Computed values

Crystal, Space group, System, Functional, E_vac − E_VBM [eV]
thallium gallium diselenide(100) surface, No. 140, t_film = 11.9 Å, WC, 5.59
NaO2Cl(100) surface, No. 15, t_film = 14.5 Å, r²SCAN, 5.49